Calculated properties

ZrCo2Al5 (space group I4/mmm)
functional: r2SCAN + SOC
MAE/V: -0.039 MJ/m³
magnetic anisotropy energy (MAE): -0.014 meV per magnetic atom
magnetization due to electron spin: 0.05 T

K2TbDyTe4 (space group P2/m)
functional: HSE
remark: 4f levels left out
computed smallest direct gap: 1.90 eV
computed SOC-corrected band gap: 1.60 eV
computed spin-orbit-corrected direct band-gap energy: 1.60 eV

CsFe2AuBr8 (space group C2/m)
functional: r2SCAN+U+rVV10
splitting between the top valence band and the next same-spin band: 0.14 eV

Ba2YPt4Sn3 (space group P-4m2)
functional: r²SCAN
lightness in the CIE L*a*b* color space: 72
CIELAB a*: 9
b* coordinate in CIELAB colour space: 6
CIELAB chroma C*: 11

AgMgCrF6 (space group P-31c)
functional: r2SCAN+U
in-plane electron effective mass m*_ab: 10 m0
electron effective mass along c: 5.4 m0

PtTi2Se6 (space group C2/m)
functional: r2SCAN+rVV10
V_zz at the Ti nucleus: -1.88 ×10²¹ V/m²
Ti quadrupolar asymmetry parameter η_Q: 0.04
magnitude of e²qQ/h at the Ti site: 11.2 MHz
highest nuclear quadrupole resonance frequency of titanium: 2.40 MHz

La2Pd4CuSb3 (space group P-4m2)
functional: r²SCAN
resistivity–mean free path product along the worst axis: 63.2 ×10⁻¹⁶ Ω m²

TiPdAg2 (space group P4mm)
functional: r²SCAN
resistivity–mean free path product along the worst axis: 16.6 ×10⁻¹⁶ Ω m²

Co2FeV3(PO4)6 (space group P1)
functional: r2SCAN+U
mean Co Bader volume: 10.7 Å³
mean Fe Bader volume: 7.4 Å³
mean V Bader volume: 7.1 Å³
mean P Bader volume: 2.8 Å³
mean O Bader volume: 14.9 Å³

Tl2FeP2O6 (space group C2/m)
functional: HSE
max abs(m) in Fe atomic spheres: 3.50 Bohr magnetons

Mg3Ag4In (space group P4/mmm)
functional: r²SCAN
computed bandgap energy: 0.00 eV

AgMg4(AsO4)3 (space group I-42d)
functional: r2SCAN shifted to the HSE06 gap
RI at 589 nm (polarization ⊥ c): 1.79
refractive index for 589 nm light polarised parallel to the c-axis: 1.75

PtCu4Au (space group Immm)
functional: r²SCAN
lightness in the CIE L*a*b* color space: 84
CIELAB a*: -1
b* coordinate in CIELAB colour space: 3
CIELAB chroma C*: 3

Ba3Mg2Zn4 (space group C2/m)
functional: r²SCAN
elastic constant C11: 46.8 GPa
elastic constant C12: 10.5 GPa
elastic constant C13: 19.6 GPa
elastic constant C22: 59.7 GPa
elastic constant C23: 15.4 GPa
elastic constant C33: 38.4 GPa

strontium copper tungstate (space group I4/mmm)
functional: r2SCAN+U
mean Sr Bader volume: 16.2 Å³
mean Cu Bader volume: 8.4 Å³
mean W Bader volume: 8.2 Å³
mean O Bader volume: 12.7 Å³

PdZr2S4 (space group Cm)
functional: HSE
computed smallest direct gap: 1.16 eV
computed SOC-corrected band gap: 1.10 eV

Ni5Ge2 (space group Cccm)
functional: r²SCAN
formation enthalpy: -0.21 eV/atom

NaPd3Ge2 (space group Imma)
functional: r²SCAN
lightness in the CIE L*a*b* color space: 74
CIELAB a*: 1
b* coordinate in CIELAB colour space: -1
CIELAB chroma C*: 1

Ca2FeIr2 (space group Immm)
functional: r²SCAN
DOS(E_F): 0.83 per eV per atom

LaMg4Ni2 (space group P4_2/mnm)
functional: r²SCAN
unscreened plasma frequency: 3.37 eV
rms band velocity at the Fermi level: 4.22 ×10⁵ m/s
ρ_0 × λ: 19.4 ×10⁻¹⁶ Ω m²
min. plasma freq.: 2.99 eV
maximum Drude plasma frequency: 4.02 eV
ρ × λ (best axis): 14.0 ×10⁻¹⁶ Ω m²

CaPdZn4 (space group F-43m)
functional: r²SCAN
unscreened plasma frequency: 1.63 eV
rms band velocity at the Fermi level: 5.40 ×10⁵ m/s
ρ_0 × λ: 107 ×10⁻¹⁶ Ω m²

Ca2AcPaSe6 (space group R3)
functional: r2SCAN+rVV10
electron occupation of the 4p subshell per selenium atom: 4.7
centroid of the occupied Se 4p PDOS (E_VBM = 0): -1.26 eV

VRuIrGa (space group F-43m)
functional: r²SCAN
real part of the dielectric constant at a wavelength of 633 nm: 23
imaginary part of the dielectric function at 633 nm: 31

Hf2Zn (space group I4/mmm)
functional: r²SCAN
remark: metallic, and in good metals electrons carry most of the heat
electronic thermal conductivity from the Wiedemann–Franz law at 300 K: 23 W/m-K
Pugh's ductility index (B/G): 1.81
longitudinal speed of sound: 4.14 km/s
sound velocity v_T (shear mode): 2.33 km/s
mean sound speed: 2.60 km/s
Debye temperature: 287 K
minimum lattice thermal conductivity κ_min: 0.68 W/m-K

ordered W0.2Mo0.8 (space group C2/m)
functional: r²SCAN
elastic constant C44: 143 GPa
elastic constant C55: 153 GPa
elastic constant C66: 139 GPa
elastic constant C15: 16.1 GPa
elastic constant C25: -27.2 GPa
elastic constant C35: 11.6 GPa

Mg2OsH6 (space group Fm-3m)
functional: r²SCAN
Pugh's ductility index (B/G): 1.42
longitudinal speed of sound: 5.41 km/s
sound velocity v_T (shear mode): 3.26 km/s
mean sound speed: 3.60 km/s
Debye temperature: 533 K
minimum lattice thermal conductivity κ_min: 1.6 W/m-K

Mg6AlBi (space group Amm2)
functional: r²SCAN
elastic constant C11: 76.9 GPa
elastic constant C12: 30.8 GPa
elastic constant C13: 26.1 GPa
elastic constant C22: 63.0 GPa
elastic constant C23: 34.7 GPa
elastic constant C33: 71.3 GPa

Sr3Ni2Ga9 (space group Immm)
functional: r²SCAN
resistivity–mean free path product along the worst axis: 33.4 ×10⁻¹⁶ Ω m²

PtS2Cl6 (space group P-1)
functional: r2SCAN+rVV10
computed smallest direct gap: 2.02 eV
computed SOC-corrected band gap: 1.89 eV

Nb6NiSn2 (space group P-62m)
functional: r²SCAN
Nb 4d PDOS at E_F (states/eV/Nb atom): 0.72
Ni 3d PDOS at E_F (states/eV/Ni atom): 0.56
Sn 5s PDOS at E_F (states/eV/Sn atom): 0.015
Sn 5p PDOS at E_F (states/eV/Sn atom): 0.086

Zr3Ir2Zn (space group Pmma)
functional: r²SCAN
Zr 4d PDOS at E_F (states/eV/Zr atom): 0.49
Ir 5d PDOS at E_F (states/eV/Ir atom): 0.19
Zn 3d PDOS at E_F (states/eV/Zn atom): 0.008

NaBiMnCl6 (space group P-31c)
functional: r2SCAN+U+rVV10
mean Bader charge on sodium atoms: 0.89 e
mean Bader charge on bismuth atoms: 1.77 e
mean Bader charge on manganese atoms: 1.46 e
mean Bader charge on chlorine atoms: -0.69 e